DFT results

orthorhombic NaO4V2 [Pmm2] | r2SCAN+U | ρ 3.78 g/cm3 | formation energy ΔEcp relative to the most competing phases 43 meV per atom
rhombohedral Cs2O3Sn2 [R-3m] | GGA-PBE | ρ 4.72 g/cm3 | formation energy ΔEcp relative to the most competing phases 25 meV per atom | cohesive energy 3.85 eV/atom; vs expt.: Cs2O3Sn2 (orthorhombic, Pnma): density = 4.84 g/cm³
hexagonal CGe3Ti5 [P6_3/mcm] | r²SCAN | ρ 6.01 g/cm3 | formation energy ΔEcp relative to the most competing phases -7 meV per atom | cohesive energy 5.58 eV/atom | DOS(EF) 0.63 per eV per atom
2H-BaMnO3 [P6_3/mmc] | r²SCAN | ρ 5.88 g/cm3 | formation energy ΔEcp relative to the most competing phases -30 meV per atom | cohesive energy 5.38 eV/atom; vs expt.: BaMnO3 (β, hexagonal, P63/mmc): density = 6.07 g/cm³ (pycnometry)
tetragonal F5LaSr [I4_1md] | r²SCAN | ρ 5.48 g/cm3 | formation energy ΔEcp relative to the most competing phases 35 meV per atom | cohesive energy 5.80 eV/atom
orthorhombic HLiO [Pmc2_1] | r2SCAN+rVV10 | ρ 1.76 g/cm3 | cohesive energy 3.94 eV/atom; vs expt.: HLiO (P4/nmm): density = 1.46 g/cm³ (293 K), cohesive energy = 1111.1 kJ/mol (298 K)
tetragonal In3La8Pd2Y4 [I4/mmm] | r²SCAN | ρ 6.40 g/cm3 | cohesive energy 4.14 eV/atom | DOS(EF) 0.91 per eV per atom
cubic Br4InK3 [Pm-3m] | r²SCAN | ρ 3.17 g/cm3 | formation energy ΔEcp relative to the most competing phases 9 meV per atom | cohesive energy 2.96 eV/atom
tetragonal LiMn2NS [P4/mmm] | r²SCAN | ρ 4.11 g/cm3 | formation energy ΔEcp relative to the most competing phases 168 meV per atom | cohesive energy 3.96 eV/atom
orthorhombic InK2NaP2 [Ibam] | GGA-PBE | ρ 2.74 g/cm3 | formation energy ΔEcp relative to the most competing phases -43 meV per atom | cohesive energy 2.46 eV/atom; vs expt.: InK2NaP2 (phase not stated): density = 2.813 g/cm³ (orthorhombic, X-ray density)
cubic Ba2LuO6Ta [Fm-3m] | GGA-PBE | ρ 8.01 g/cm3 | cohesive energy 6.65 eV/atom
Fe2CrAl [Fm-3m] | r²SCAN | ρ 6.57 g/cm3 | formation energy ΔEcp relative to the most competing phases 176 meV per atom | cohesive energy 4.10 eV/atom | DOS(EF) 0.60 per eV per atom
cubic Pd7Re [Fm-3m] | r²SCAN | ρ 13.05 g/cm3 | formation energy ΔEcp relative to the most competing phases 116 meV per atom | cohesive energy 4.42 eV/atom | DOS(EF) 0.97 per eV per atom
CoF3 [P21/c] | r2SCAN+U | ρ 3.92 g/cm3; vs expt.: CoF3 (hexagonal, R-3c): density = 3.88 g/cm³
hexagonal CdO [P6_3/mmc] | r2SCAN+rVV10 | ρ 7.04 g/cm3 | cohesive energy 3.33 eV/atom; vs expt.: CdO (cubic, Fm-3m): density = 8.192 g/cm³; CdO (rock salt, Fm-3m): cohesive energy = 147.5 kcal/mol
monoclinic CuP2 [P2_1/c] | GGA-PBE | ρ 4.26 g/cm3 | formation energy ΔEcp relative to the most competing phases -23 meV per atom | cohesive energy 3.63 eV/atom; vs expt.: density = 4.2 g/cm³ (CuP2 type, 298 K)
monoclinic BaCdSb [C2/m] | r²SCAN | ρ 5.70 g/cm3 | formation energy ΔEcp relative to the most competing phases 23 meV per atom | cohesive energy 2.77 eV/atom
tetragonal AsCsMn4N2 [P4/mmm] | r²SCAN | ρ 5.43 g/cm3 | formation energy ΔEcp relative to the most competing phases 194 meV per atom | cohesive energy 3.67 eV/atom | DOS(EF) 0.03 per eV per atom
cubic FeMnRuSb [F-43m] | r²SCAN | ρ 9.60 g/cm3 | formation energy ΔEcp relative to the most competing phases 150 meV per atom | cohesive energy 4.21 eV/atom | DOS(EF) 0.44 per eV per atom
double perovskite Ba2MnO6W | r²SCAN | ρ 7.32 g/cm3 | formation energy ΔEcp relative to the most competing phases -53 meV per atom | cohesive energy 6.03 eV/atom
Ba2CeNbO6 [C2/m] | r2SCAN+U | ρ 6.27 g/cm3 | formation energy ΔEcp relative to the most competing phases -31 meV per atom
ZrFe5 [P6/mmm] | r²SCAN | ρ 7.39 g/cm3 | formation energy ΔEcp relative to the most competing phases 88 meV per atom | cohesive energy 4.86 eV/atom | DOS(EF) 0.51 per eV per atom
cubic GaPt2Sc [Fm-3m], non-spin-polarized | r²SCAN | ρ 13.02 g/cm3 | cohesive energy 5.57 eV/atom | DOS(EF) 0.41 per eV per atom
monoclinic Al2As4Sr3 [C2/c] | r2SCAN+rVV10 | ρ 4.27 g/cm3 | formation energy ΔEcp relative to the most competing phases -42 meV per atom | cohesive energy 4.01 eV/atom; vs expt.: density = 4.259 g/cm³ (monoclinic, 200 K, from X-ray cell)